Compound & Case & Method & Remark & Bader charge of W (ground state) [e] & Bader charge of W (with the core hole, counting its charge) [e] \\
\hline
bare W(110) & surface W atom (bonded to 10 W, and to C of the adsorbate; level with the adsorbate-free surface's top heavy atom) beside the adsorbed product of the step NMe2* → NMe* + CH3* (earlier: NMe2 is adsorbed alone), coverage 0.88 per nm² & r2SCAN on r2SCAN+rVV10 geometries & the product may have lower forms & 0.28 & -0.30 \\